ε-InSe (space group P-6m2), +3.38% shear strain between [1-100] and [0001]; DFT (LDA); energy difference ΔE with respect to the unstrained lattice 1.115 meV atom⁻¹; tangential stress 0.363 GPa
BaCN2 (space group R-3m), +1% biaxial strain in the (0001) plane, other dimensions held; PET-OMat-S (machine-learned potential); energy difference ΔE with respect to the unstrained lattice 1.157 meV atom⁻¹; average in-plane stress (tensile positive) 0.869 GPa
gamma-Ni2SiO4, -0.8% biaxial strain in the (110) plane; rigid-ion Morse (force field); energy difference ΔE with respect to the unstrained lattice 1.488 meV atom⁻¹; average in-plane stress (tensile positive) -3.182 GPa
InAlN2 (space group P3m1), +0.5% uniaxial strain along [0001]; PET-MAD-S 1.6 (machine-learned potential); energy difference ΔE with respect to the unstrained lattice 0.327 meV atom⁻¹; uniaxial stress σ (positive in tension) 1.584 GPa
MgCd3SeTe3 (space group Pmm2), -2% uniaxial strain along [010]; optPBE-vdW; energy difference ΔE with respect to the unstrained lattice 1.722 meV atom⁻¹; uniaxial stress σ (positive in tension) -0.765 GPa
Y2In2Se5S (space group Cm), -1.5% uniaxial strain along [001]; DFT (LDA); energy difference ΔE with respect to the unstrained lattice 1.104 meV atom⁻¹; uniaxial stress σ (positive in tension) -0.875 GPa
BaPb3O4 (space group I4mm), -0.75% uniaxial strain along [100]; DFT-PBEsol; energy difference ΔE with respect to the unstrained lattice 0.297 meV atom⁻¹; uniaxial stress σ (positive in tension) -0.619 GPa
BaAg2SnS2Se2 (space group C2), +2% biaxial strain in the (001) plane; PET-OMat-S+D3(BJ) (machine-learned potential); energy difference ΔE with respect to the unstrained lattice 3.022 meV atom⁻¹; average in-plane stress (tensile positive) 0.912 GPa
tetragonal PbTiO3 (space group P4mm), +4.5% biaxial strain in the (110) plane, other dimensions held; DFT-PBEsol; energy difference ΔE with respect to the unstrained lattice 31.16 meV atom⁻¹; average in-plane stress (tensile positive) 7.862 GPa
HfZr2S2Se4 (space group P3m1), +0.75% biaxial strain in the (0001) plane; PET-OMAD-S+D3(BJ) (machine-learned potential); energy difference ΔE with respect to the unstrained lattice 1.026 meV atom⁻¹; average in-plane stress (tensile positive) 0.991 GPa
wurtzite InSb (space group P63mc), +3% shear strain between [0001] and [1-100]; PBEsol+D3(BJ); energy difference ΔE with respect to the unstrained lattice 1.452 meV atom⁻¹; tangential stress 0.472 GPa
InGaSe2 (space group P3m1), +1.5% shear strain between [11-20] and [0001]; r2SCAN+rVV10; energy difference ΔE with respect to the unstrained lattice 0.182 meV atom⁻¹; tangential stress 0.145 GPa
BiSbOS2 (space group P4/nmm), +3% biaxial strain in the (001) plane, other dimensions held; DFT (LDA); energy difference ΔE with respect to the unstrained lattice 24.23 meV atom⁻¹; average in-plane stress (tensile positive) 6.128 GPa
BaSr5SSe3Te2 (space group Cm), -2.4% uniaxial strain along [100], other dimensions held; DFT-PBEsol; energy difference ΔE with respect to the unstrained lattice 5.747 meV atom⁻¹; uniaxial stress σ (positive in tension) -2.505 GPa
AcKSe2 (space group R-3m), -3% biaxial strain in the (0001) plane; r2SCAN+D3(BJ); energy difference ΔE with respect to the unstrained lattice 14.62 meV atom⁻¹; average in-plane stress (tensile positive) -2.361 GPa
AlPS3Se (space group P1), +1.6% biaxial strain in the (001) plane; PET-OMat-S+D3(BJ) (machine-learned potential); energy difference ΔE with respect to the unstrained lattice 0.566 meV atom⁻¹; average in-plane stress (tensile positive) 0.249 GPa
rock-salt CdS (space group Fm-3m), +1% uniaxial strain along [111], other dimensions held; DFT-r2SCAN; energy difference ΔE with respect to the unstrained lattice 0.581 meV atom⁻¹; uniaxial stress σ (positive in tension) 1.304 GPa
Hf3Ge3N8 (space group R-3m), +3% biaxial strain in the (11-20) plane, other dimensions held; DFT-PBEsol; energy difference ΔE with respect to the unstrained lattice 30.54 meV atom⁻¹; average in-plane stress (tensile positive) 13.08 GPa
NiSi2 (space group Fm-3m), +1% biaxial strain in the (001) plane; MACE-MPA-0 (machine-learned potential); energy difference ΔE with respect to the unstrained lattice 1.537 meV atom⁻¹; average in-plane stress (tensile positive) 1.811 GPa
CrVO4-type InVO4, -1.6% uniaxial strain along [100]; DFT-PBEsol; energy difference ΔE with respect to the unstrained lattice 1.541 meV atom⁻¹; uniaxial stress σ (positive in tension) -2.252 GPa
CsAlSeS (space group Ama2), +1% uniaxial strain along [001], other dimensions held; DFT-PBEsol; energy difference ΔE with respect to the unstrained lattice 0.174 meV atom⁻¹; uniaxial stress σ (positive in tension) 0.158 GPa
CsAgMgTe2 (space group I-4m2), +3% uniaxial strain along [100]; PBEsol+D3(BJ)-ATM; energy difference ΔE with respect to the unstrained lattice 4.054 meV atom⁻¹; uniaxial stress σ (positive in tension) 1.441 GPa
MgCuO2 (space group Cmme), +3% uniaxial strain along [010], other dimensions held; SevenNet-0 (machine-learned potential); energy difference ΔE with respect to the unstrained lattice 7.187 meV atom⁻¹; uniaxial stress σ (positive in tension) 7.465 GPa
In4TeSe2S (space group Cm), -4.5% biaxial strain in the (100) plane; DFT (LDA); energy difference ΔE with respect to the unstrained lattice 32.63 meV atom⁻¹; average in-plane stress (tensile positive) -4.321 GPa
CuSi2P3 (space group Imm2), -3% biaxial strain in the (100) plane, other dimensions held; DFT-PBEsol; energy difference ΔE with respect to the unstrained lattice 27.30 meV atom⁻¹; average in-plane stress (tensile positive) -8.649 GPa
AlB4N4P (space group R3m), +2.4% shear strain between [11-20] and [1-100]; HISS; energy difference ΔE with respect to the unstrained lattice 3.013 meV atom⁻¹; tangential stress 5.166 GPa
Lu2C3N6 (space group R32), +1.5% biaxial strain in the (10-10) plane; AM05; energy difference ΔE with respect to the unstrained lattice 3.349 meV atom⁻¹; average in-plane stress (tensile positive) 2.501 GPa
AlVO4 (space group F-43m), +2% biaxial strain in the (001) plane, other dimensions held; r2SCAN-L; energy difference ΔE with respect to the unstrained lattice 9.404 meV atom⁻¹; average in-plane stress (tensile positive) 3.993 GPa
InGa2AlAs4 (space group Pmm2), +1.6% biaxial strain in the (100) plane; r2SCAN+D3(BJ)-ATM; energy difference ΔE with respect to the unstrained lattice 5.696 meV atom⁻¹; average in-plane stress (tensile positive) 2.348 GPa
Ga2AlP2As (space group P3m1), +1.2% biaxial strain in the (0001) plane; r2SCAN+D3(BJ); energy difference ΔE with respect to the unstrained lattice 3.598 meV atom⁻¹; average in-plane stress (tensile positive) 2.270 GPa
chalcopyrite CuBSe2, +1.5% biaxial strain in the (001) plane; DFT-r2SCAN; energy difference ΔE with respect to the unstrained lattice 3.151 meV atom⁻¹; average in-plane stress (tensile positive) 1.950 GPa
InGa3N4 (space group R3m), +0.75% shear strain between [1-100] and [11-20]; r2SCAN+D4; energy difference ΔE with respect to the unstrained lattice 0.225 meV atom⁻¹; tangential stress 0.785 GPa